[GGA-PBEsol] MgZnS2 [R-3m]: ρ = 2.841 g cm⁻³, mean nearest-neighbor separation = 2.232 Å, lattice constant a = 3.918 Å, c lattice constant = 20.28 Å, ⟨d⟩ from the Zn site to its 2 NNs = 2.112 Å
[r²SCAN] TiPtCuZn [I-4m2]: ρ = 10.94 g cm⁻³, mean nearest-neighbor separation = 2.637 Å, lattice constant a = 4.306 Å, c lattice constant = 6.088 Å, ⟨d⟩ from the Cu site to its 12 NNs = 2.773 Å
[HSE] GaVO4 [I-4], pressurized to 6 GPa: ρ = 3.789 g cm⁻³, mean nearest-neighbor separation = 1.715 Å, shortest V nearest-neighbour distance = 1.693 Å, maximum first-shell V–neighbour separation r_max = 1.693 Å, volume strain εV = -35.13 %
[r²SCAN] Zr3Te [Pm-3m]: ρ = 7.611 g cm⁻³, mean nearest-neighbor separation = 3.140 Å, lattice constant a = 4.440 Å, ⟨d⟩ from the Zr site to its 12 NNs = 3.140 Å
[r²SCAN] Sr2ZnAl [R3m]: ρ = 3.083 g cm⁻³, mean nearest-neighbor separation = 2.984 Å, lattice constant a = 4.490 Å, c lattice constant = 24.77 Å, ⟨d⟩ from the Zn site to its 3 NNs = 2.592 Å
[r²SCAN] BaAg2SnTe4 [I222]: ρ = 5.846 g cm⁻³, mean nearest-neighbor separation = 2.836 Å, lattice constant a = 7.595 Å, unit-cell parameter b = 8.241 Å, c lattice constant = 8.915 Å, ⟨d⟩ from the Te site to its 2 NNs = 2.738 Å
[HSE] BeHgZn3S3Te2 [Cm]: ρ = 5.461 g cm⁻³, mean nearest-neighbor separation = 2.376 Å, lattice constant a = 13.44 Å, unit-cell parameter b = 3.992 Å, c lattice constant = 9.908 Å, lattice parameter β (conventional cell) = 120.0 degrees
[r²SCAN] Na3TaSeS3 [Cm]: ρ = 3.039 g cm⁻³, mean nearest-neighbor separation = 2.477 Å, lattice constant a = 8.908 Å, unit-cell parameter b = 8.768 Å, c lattice constant = 7.348 Å, lattice parameter β (conventional cell) = 126.0 degrees